{"formula": "S on As's site with added H near the interface of Al2O3 on As-terminated In0.5Ga0.5As(001)", "case": "4.0 Å into the In0.5Ga0.5As from its upper (001) interface with Al2O3, arsenic-terminated (interface 1)", "xc": "HSE", "remark": "one site in one model; its depth differs with its charge", "total spin magnetisation in charge state +2 [μB]": 0.00}
{"formula": "In_As near the HfO2/InAs(001) interface with In termination of the InAs", "case": "5.0 Å into the InAs from interface 2, the lower cation-terminated (001) face of InAs against HfO2, at a site bonded to 4 In", "xc": "HSE", "remark": "one site in one model", "total spin magnetisation in charge state +1 [μB]": 1, "nearest-neighbor distance of the In atom, to In, charge state +1 [Å]": 2.744, "IAO charge of the In atom, charge state +1 [e]": 0.00, "largest atomic Hirshfeld spin population, on In, charge state +1 [μB]": 0.26}
{"formula": "a Si dangling bond (backed by two C and one N) with As in place of the Si near the interface of nitrided SiO2 on 4H-SiC(11-20)", "case": "0.7 Å into the 4H-SiC from interface 2", "xc": "HSE", "remark": "one site in one model", "total spin magnetisation in charge state -1 [μB]": 1, "nearest-neighbour distance of the As atom (As–N), q = -1 [Å]": 1.938, "IAO charge of the As atom, charge state -1 [e]": 0.45, "largest atomic Hirshfeld spin population, on As, charge state -1 [μB]": 0.49}
{"formula": "Hf on Si's site near the interface of orthorhombic Hf0.5Zr0.5O2(100) on amorphous SiO2", "case": "1.0 Å into the amorphous SiO2 from interface 2, at a site bonded to 5 O", "xc": "HSE", "remark": "one site in one model", "total spin magnetisation in charge state +2 [μB]": 0.00, "nearest-neighbour distance of the Hf atom (Hf–O), q = +2 [Å]": 1.983, "IAO charge of the Hf atom, charge state +2 [e]": 1.61}
{"formula": "N-containing As vacancy near the interface of Al2O3 on an Ga-terminated GaAs(001) surface", "case": "1.7 Å beneath interface 1 in GaAs, upper cation-terminated (001) GaAs–Al2O3 interface", "xc": "HSE", "remark": "one site in one model", "total spin magnetisation in charge state 0 [μB]": 0.00, "nearest-neighbour distance of the N atom (N–Ga), q = 0 [Å]": 1.926, "IAO charge of the N atom, charge state 0 [e]": -0.86}
{"formula": "O vacancy near the interface of amorphous Al2O3 on bixbyite In2O3(001)", "case": "at a depth of 3.1 Å in amorphous Al2O3 from interface 2, 3-fold coordinated by Al", "xc": "HSE", "remark": "one site in one model", "total spin magnetisation in charge state 0 [μB]": 0.00, "shortest distance between Al atoms on opposite sides of the vacancy, charge state 0 [Å]": 2.82}
{"formula": "W on Ga's site with added H near the interface of amorphous Al2O3 on β-Ga2O3(-201)", "case": "7.0 Å into the β-Ga2O3 from interface 1", "xc": "HSE", "remark": "one site in one model; the passivant doesn't stay bonded at the defect", "total spin magnetisation in charge state +3 [μB]": 1, "largest atomic Hirshfeld spin population, on W, charge state +3 [μB]": 0.78}
{"formula": "Cu_i point defect near the interface of a-SiO2 on a-InGaZnO4", "case": "on the a-InGaZnO4 side, 0.2 Å from interface 2, bonds to O: 4 at charge +3, 2 at charge +1", "xc": "HSE", "remark": "one site in one model", "total spin magnetisation in charge state +2 [μB]": 1, "nearest-neighbour distance of the Cu atom (Cu–O), q = +2 [Å]": 1.810, "IAO charge of the Cu atom, charge state +2 [e]": 1.35, "largest atomic Hirshfeld spin population, on Cu, charge state +2 [μB]": 0.75}
{"formula": "CH3 on Se's site in free-standing monolayer 2H-MoSe2", "xc": "HSE", "remark": "the same atoms are lower as another defect; the spin is unsure; such sites, shapes and spins missed their lab check", "total spin moment, charge state -1 [μB]": 2}
{"formula": "interstitial H near the interface of Al2SiO5 on GaN(0001)", "case": "2.8 Å into the amorphous Al2SiO5 from interface 2, the N face, (000-1), of GaN against Al2SiO5, bonded to 1 O at charge +1, bonded to 1 Al at charge -1", "xc": "HSE", "remark": "one site in one model", "total spin magnetisation in charge state -1 [μB]": 0.00, "nearest-neighbour distance of the H atom (H–Al), q = -1 [Å]": 1.575, "IAO charge of the H atom, charge state -1 [e]": -0.25}
{"formula": "oxygen vacancy close to the interface between amorphous SiO2 and (010) β-Ga2O3", "case": "0.8 Å into the β-Ga2O3 from interface 1, at a site bonded to 2 Ga + 1 Si", "xc": "HSE", "remark": "one site in one model", "total spin magnetisation in charge state 0 [μB]": 0.00, "smallest Si-Ga spacing across the vacancy for defect charge 0 [Å]": 2.50}
{"formula": "one N atom on free-standing monolayer h-BN with a four-atom hole (one N and its three neighbours)", "case": "where it lands", "xc": "HSE06-D3(BJ) on r²SCAN+rVV10 geometries", "remark": "bonds of the sheet break open", "net magnetic moment [μB]": 1, "calculated Γ-point band gap (68-atom sheet supercell) [eV]": 0.95}
{"formula": "single oxygen vacancy with an added NH unit near the amorphous HfO2/amorphous SiO2 heterointerface", "case": "0.3 Å into the a-HfO2 from interface 1", "xc": "HSE", "remark": "one site in one model", "total spin magnetisation in charge state +2 [μB]": 0.00}
{"formula": "near-interface V_Si at Al2O3/4H-SiC(0001)", "case": "5.9 Å inside 4H-SiC from interface 1, where its Si face (0001) meets Al2O3, site bonded to 4 C", "xc": "HSE", "remark": "one site in one model; the defect moves or rebonds away from this site", "total spin magnetisation in charge state +1 [μB]": 1, "shortest distance between C atoms on opposite sides of the vacancy, charge state +1 [Å]": 1.56, "largest atomic Hirshfeld spin population, on C, charge state +1 [μB]": 0.47}
{"formula": "one P atom on free-standing monolayer 1H-WS2 with two S vacancies, one in each face and as close as they can be", "case": "at the transition state for passing through", "xc": "rev-vdW-DF2 on r²SCAN+rVV10 geometries", "remark": "bonds of the sheet break open", "net magnetic moment [μB]": 1}
{"formula": "O_i point defect near the interface of a-Al2O3 on a-In3GaZn2O8", "case": "site 2.2 Å deep on the a-Al2O3 side of interface 1, coordination 1 Al + 1 In + 1 O for q = +2, 2 Al + 1 In for q = -2", "xc": "HSE", "remark": "one site in one model; the defect moves or rebonds away from this site; its depth differs with its charge", "total spin magnetisation in charge state -2 [μB]": 0.00, "nearest-neighbour distance of the O atom (O–Al), q = -2 [Å]": 1.724, "IAO charge of the O atom, charge state -2 [e]": -0.90}
{"formula": "an extra Ca atom in silicon-rich hydrogenated amorphous silicon nitride (SiN:H) with 13% H", "case": "charge 0, mean over cells", "xc": "r²SCAN", "remark": "the glass is a bond-switching model", "M_tot (initial state of migration) [μB]": 0.0, "d_min(Ca–X), X = any atom, migration initial state [Å]": 2.15, "strain energy of the amorphous host at the initial state of the hop [eV]": 4.93}
{"formula": "O_i point defect near the interface of a-La2O3 on a-SiO2", "case": "in a-La2O3, 4.4 Å from interface 1, bonded to 2 La + 1 Si for q = +2 and 2 La + 1 Si for q = -2", "xc": "HSE", "remark": "one site in one model; the defect moves or rebonds away from this site", "total spin magnetisation in charge state 0 [μB]": 0.00, "nearest-neighbour distance of the O atom (O–Si), q = 0 [Å]": 1.612, "IAO charge of the O atom, charge state 0 [e]": -0.85}
{"formula": "one H atom on freestanding graphene with an SW defect", "case": "atom at the site where it lands", "xc": "HSE06-D3(BJ) on r²SCAN+rVV10 geometries", "remark": "the spin state depends on the k-mesh", "net magnetic moment [μB]": 1}
{"formula": "near-interface V_Al in a pseudomorphic Al0.25Ga0.75N/GaN(0001) heterostructure", "case": "interface 2: N-polar GaN(000-1) in contact with Al0.25Ga0.75N, site 1.0 Å into Al0.25Ga0.75N with 4 N neighbours", "xc": "HSE", "remark": "one site in one model", "total spin magnetisation in charge state -1 [μB]": 2, "shortest distance between N atoms on opposite sides of the vacancy, charge state -1 [Å]": 3.40, "largest atomic Hirshfeld spin population, on N, charge state -1 [μB]": 0.74}
{"formula": "intralayer interstitial H_i in unsupported monolayer GaSe", "xc": "HSE", "remark": "such sites, shapes and spins missed their lab check", "total spin moment, charge state +1 [μB]": 0.0, "shortest H–Ga bond length, charge state +1 [Å]": 1.70, "net atomic charge of H from Bader analysis, charge state +1 [e]": -0.46, "total spin moment, charge state 0 [μB]": 1, "shortest H–Ga bond length, charge state 0 [Å]": 1.89, "net atomic charge of H from Bader analysis, charge state 0 [e]": -0.39}
{"formula": "one Cl atom on free-standing monolayer H-phase WSe2 with the closest cross-face pair of Se vacancies", "case": "atom at the site where it lands", "xc": "rev-vdW-DF2 on r²SCAN+rVV10 geometries", "net magnetic moment [μB]": 1}
{"formula": "interstitial H near the interface of nitrided SiO2 on Si(110)", "case": "5.1 Å into the amorphous SiO2 from interface 2, bonded to 1 O at charge +1, bonded to 1 Si at charge -1", "xc": "HSE", "remark": "one site in one model; its depth differs with its charge", "total spin magnetisation in charge state -1 [μB]": 0.00, "nearest-neighbour distance of the H atom (H–Si), q = -1 [Å]": 1.482, "IAO charge of the H atom, charge state -1 [e]": -0.21}
{"formula": "Se-substituted N dangling bond (three Ga back-bonds) near the Si3N4/polar GaN interface", "case": "1.0 Å deep in GaN, interface 2, N-face (000-1) GaN/Si3N4", "xc": "HSE", "remark": "one site in one model", "total spin magnetisation in charge state 0 [μB]": 0.00, "nearest-neighbour distance of the Se atom (Se–Ga), q = 0 [Å]": 2.295, "IAO charge of the Se atom, charge state 0 [e]": -0.02}
{"formula": "O_i point defect near the interface of a-HfO2 on a-In3GaZn2O8", "case": "charge-dependent bonding (+2: 3 Hf + 1 O, -2: 3 Hf), 5.1 Å within a-HfO2 from interface 1", "xc": "HSE", "remark": "one site in one model; the defect moves or rebonds away from this site", "total spin magnetisation in charge state +2 [μB]": 0.00, "nearest-neighbor distance of the O atom, to O, charge state +2 [Å]": 1.495, "IAO charge of the O atom, charge state +2 [e]": -0.42}
{"formula": "Ga vacancy near the pseudomorphic In0.5Ga0.5As/InP(001) interface", "case": "8.1 Å into the In0.5Ga0.5As from interface 1, site bonded to 4 As", "xc": "HSE", "remark": "one site in one model", "total spin magnetisation in charge state -2 [μB]": 1, "shortest distance between As atoms on opposite sides of the vacancy, charge state -2 [Å]": 3.51, "largest atomic Hirshfeld spin population, on As, charge state -2 [μB]": 0.26}
{"formula": "C on Si's site with added H near the interface of pseudomorphic Si0.75Ge0.25 on Si(001)", "case": "Si side of interface 1, d = 3.4 Å", "xc": "HSE", "remark": "one site in one model", "total spin magnetisation in charge state -1 [μB]": 0.00}
{"formula": "Si monovacancy in the vicinity of the Si0.75Ge0.25(110)/SiO2 interface with Si0.75Ge0.25 biaxially strained to the Si lattice parameter", "case": "0.8 Å into Si0.75Ge0.25 from interface no. 2, site having 1 O and 3 Si atoms as bonding partners", "xc": "HSE", "remark": "one site in one model; its rebonding leaves an atom further out short of a bond", "total spin magnetisation in charge state +2 [μB]": 0.00, "smallest O-Si spacing across the vacancy for defect charge +2 [Å]": 1.65}
{"formula": "extra Co atom in amorphous SiOₓ with x = 1.5", "case": "charge +2 e, most stable site in each amorphous cell, cell-averaged", "xc": "r²SCAN", "remark": "the glass is a bond-switching model", "total spin magnetic moment [μB]": 2}
{"formula": "O vacancy near the interface of SiO2 on polar Al0.25Ga0.75N surfaces", "case": "2.7 Å from the N-face Al0.25Ga0.75N (000-1) interface (interface 2) into the amorphous SiO2, bonded to 2 Si", "xc": "HSE", "remark": "one site in one model", "total spin magnetisation in charge state +1 [μB]": 1, "shortest distance between Si atoms on opposite sides of the vacancy, charge state +1 [Å]": 3.57, "largest atomic Hirshfeld spin population, on Si, charge state +1 [μB]": 0.64}
{"formula": "extra Ir atom in amorphous SiOₓ with x = 1.5", "case": "charge state 0, averaged over cells", "xc": "r²SCAN", "remark": "the glass is a bond-switching model", "net spin moment at the transition state of migration [μB]": 1, "NN distance of Ir (migration transition state, TS) [Å]": 2.04, "network deformation energy of the glass in the activated state of the diffusion hop [eV]": 4.44}
{"formula": "silicon vacancy close to the Si(001)/Si4O5N2 interface", "case": "5.1 Å into Si from interface 1, 4-fold Si-coordinated site", "xc": "HSE", "remark": "one site in one model", "total spin magnetisation in charge state -2 [μB]": 0.00, "shortest distance between Si atoms on opposite sides of the vacancy, charge state -2 [Å]": 2.56}